Simulation summary

When *AlH₃F → *AlH₃ + *F over Ru(0001) is calculated with r²SCAN+rVV10//rev-vdW-DF2 (remark: the same calculation in rev-vdW-DF2 missed its lab check), the forward barrier Ea,fwd, referenced to the adsorbed reactant is 2.12 eV.
We ran a collision-limit estimate on ωB97M(2)//PBE0-D3(BJ) on the gas-phase reaction WCl(NMe2)5 → W(NMe2)5 + Cl (remark: not checked against measurements; the functionals disagree widely) and found that its log10 of the upper-bound first-order rate constant (s⁻¹) in the high-pressure limit at 200 °C is -22.9, its log10 of the upper-bound first-order rate constant (s⁻¹) in the high-pressure limit at 300 °C is -16.0 and its log10 of the upper-bound first-order rate constant (s⁻¹) in the high-pressure limit at 400 °C is -11.1.
We ran r²SCAN on r²SCAN+rVV10 geometries on a Cl atom (bonded to Hf; one of 2 alike) of intact adsorbed HfCl4 on pristine InP(110) (coverage 0.68 per nm²) and found that its Bader charge on Cl in the ground state is -0.61 e, its Bader charge on core-ionised Cl, counting the hole's positive charge is 0.07 e and its ΔN_Bader of the adsorbate (core-hole state minus ground state, overestimates charge transfer) is 0.27.
When the Si vacancy on Pd-terminated Fe2P-type Pd2Si(10-11) (ideal cut, lowest-energy termination) is calculated with r²SCAN (remark: not checked against measurements; a lower path may exist; a lower form of the defect may exist; the crystal distorts easily, so it may depend on the cell), the ν_imag at the saddle point (magnitude), across [010] is 3.3 THz.